Crystal	System	Method	Computed band gap [eV]
BaInP	thin film exposing the (100) face, roughly 8 angstroms thick, using the ordered phase's crystallographic axes, outermost barium atoms replaced by strontium	HSE06 hybrid DFT	0.00